Au2 Mg1 Sc1 (Fm-3m) by PET-MAD-S 1.6 (machine-learned potential) → atomic volume 18.6 Å3/atom
Hf1 Si2 Ta2 Zr1 (Cm) by r2SCAN → atomic volume 17.3 Å3/atom